When a neutral S vacancy (site 3 of 7) in ZrSn3S7Te (P3m1) (36-atom cell, from the pure elements) is calculated with r2SCAN-L (remark: doubtful: it includes the strain energy of another functional's geometry), the ΔEf is 1.53 eV.
When the neutral v_Nb defect (site 2 of 3) in Nb10Si6C (No. 162) (supercell size: 34 atoms, reference: pure elements) is calculated with rMS-RPBEl (remark: doubtful: it includes the strain energy of another functional's geometry), the ΔEf is 1.94 eV.
We ran LDA on a neutral Ag-on-Ta antisite in Ta2AgAl3 (P63/mmc) (36-atom cell, from the pure elements) (remark: doubtful: it includes the strain energy of another functional's geometry) and found that its ΔEf is 1.79 eV.
When a neutral H interstitial in CaH12O6Cl2 (P321) (42-atom cell, from the pure elements) is calculated with HSE06 (remark: doubtful: it includes the strain energy of another functional's geometry), the ΔEf is 4.19 eV.
We ran PBEsol on the neutral v_Ag defect (11-fold site) in BaAg8Te6 (No. 148) (supercell size: 30 atoms, reference: pure elements) and found that its ΔEf is 0.74 eV.
We ran SevenNet-0 (machine-learned potential) on the neutral v_Ba defect in infinite-layer BaCuO2 (supercell size: 32 atoms, reference: pure elements) and found that its ΔEf is 6.82 eV.
When the neutral v_O defect in AgNO3 (No. 167) (supercell size: 30 atoms, reference: pure elements) is calculated with MACE-MPA-0 (machine-learned potential), the ΔEf is 1.24 eV.
When the neutral Cu_Ti defect in TiMoCu (No. 129) (supercell size: 24 atoms, reference: pure elements) is calculated with r²SCAN, the ΔEf is 1.42 eV.